Computed values

formula; space group; case; method; computed band gap [eV]
KPH; No. 1; under uniaxial strain of +3% in the [100] direction; HSE06; 2.85